tetragonal NiCoTi$_{6}$ in #139; DFT (r2SCAN); largest sphere-integrated spin magnetic moment: 1.31 Bohr magnetons
tetragonal Ag$_{5}$CsTe$_{3}$ in #136; r²SCAN+rVV10 shifted to the HSE06 gap; static index of refraction (electronic only): 3.13; ion-clamped dielectric constant: 9.81; index of refraction at 589 nm: 3.42; birefringence Δn at long wavelengths: 0.072; Δn(589 nm): 0.212; direct-transition absorption onset at α = 1 × 10⁴ cm⁻¹: 0.79 eV
tetragonal PdBi$_{2}$O$_{4}$ in #130; DFT (r2SCAN); G: 22.4 GPa; Young's modulus E: 59.3 GPa; Poisson ratio (ν): 0.32; mass per unit volume: 8.77 g/cm³; bulk modulus B: 55.0 GPa; universal elastic anisotropy index: 3.5; vs experiment: density 8.93 g/cm³ (tetragonal, Bi2CuO4 type, X-ray density, X-ray diffraction)
rhombohedral Ni$_{6}$La$_{2}$B in #166; DFT (r2SCAN); magnitude of the Ni quadrupole coupling constant: 15.3 MHz; highest-frequency Ni NQR line: 8.57 MHz; V$_{zz}$ at the B nucleus: -0.34 ×10²¹ V/m²; asymmetry parameter of the electric field gradient at B: 0.00; magnitude of the B quadrupole coupling constant: 0.330 MHz; highest-frequency B NQR line: 0.165 MHz